Computed values

CuGaS2 in P3m1, +1% biaxial strain in the (10-10) plane | GGA-PBE | calculated electronic band gap 0.0 eV; vs expt.: unstrained CuGaS2 (chalcopyrite, I-42d): band gap 2.4 eV (300 K)
simple cubic Si, +2% equibiaxial strain in (111) | PW91 | calculated electronic band gap 0.0 eV; vs expt.: unstrained Si (Fd-3m): band gap 1.1 eV (bulk)
AlSbO4 in P3121, -3% biaxial strain in the (0001) plane | HSE06@PBE | calculated electronic band gap 4.4 eV
GaBAs2 in P-6m2, at the lattice parameters of GaBP2 | rev-vdW-DF2 | calculated electronic band gap 0.6 eV